DFT results

According to r2SCAN+U, Li5Mn3Fe2O10 (P-1) has a mh* at 2° from [110] of 7.5 m_e and a mh* at 2° from [1−10] of 12 m_e.

According to DFT-r2SCAN, Sr5Ti2N6 (C2/c) has a mh* at 23° from [101] of 2.2 m_e, a mh* at 8° from [10−1] of 3.0 m_e and a hole mass along the b-axis of 3.1 m_e.

At the r2SCAN+U level, Na2Sc2VO6 (C2/m) shows a mh* at 7° from [101] of 5.6 m_e, a hole mass along the b-axis of 12 m_e and a mh* at 3° from [10−1] of 26 m_e.

At the r2SCAN+U level, BaNiAtO6 (C2) shows a mh* at 19° from [10−1] of 3.9 m_e, a mh* at 14° from [101] of 7.6 m_e and a hole mass along the b-axis of 7.8 m_e.

At the DFT-r2SCAN level, AlAm2TaO6 (I4/m) shows an effective mass of holes in the a–b plane of 3.2 m_e and an effective mass of holes in the c direction of 6.0 m_e.

At the DFT-r2SCAN level, KSr(CO3)F (P-6m2) shows an effective mass of holes in the a–b plane of 1.4 m_e.

According to DFT-r2SCAN, Na2Ba4W2O11 (Amm2) has an effective mass of holes in the c direction of 4.6 m_e, a hole mass along the b-axis of 5.7 m_e and an a-axis hole effective mass of 13 m_e.

At the r2SCAN+U level, MgFeSn2O6 (P1) shows a hole mass mh at 21° off the b-axis of 29 m_e.

At the r2SCAN+rVV10 level, Ca2Mg2Bi3 (C2/m) shows a hole mass along the b-axis of 0.14 m_e, a mh* (5° from c) of 0.75 m_e and a hole effective mass at 5 degrees from the direction perpendicular to the bc plane of 2.1 m_e.

According to DFT-r2SCAN, AgZnF3 (Cmcm) has an a-axis hole effective mass of 4.9 m_e and an effective mass of holes in the c direction of 10 m_e.

At the r2SCAN+rVV10 level, C12H12FN5O3 (P-1) shows a mh* at 10° from [1−1−1] of 4.9 m_e, a hole mass mh at 22° off the b-axis of 7.3 m_e and a mh* at 20° from [101] of 33 m_e.

At the r2SCAN+rVV10 level, SrYAgTeSe2 (Cmcm) shows an a-axis hole effective mass of 0.23 m_e, an effective mass of holes in the c direction of 0.96 m_e and a hole mass along the b-axis of 22 m_e.